Computed values

## MgZn5S4Se2 (space group Cm), neutral Se-on-Zn antisite (site 5 of 5), 24-atom cell, from the pure elements
BEEF-vdW results
remark: doubtful: it includes the strain energy of another functional's geometry
ΔEf: 3.99 eV

## hexagonal Y6GaSn2 (space group P-62m), neutral Ga-on-Sn antisite, 27-site supercell, all Δμ = 0 relative to the elemental phases
SOGGA11 results
remark: doubtful: it includes the strain energy of another functional's geometry
ΔEf: 0.88 eV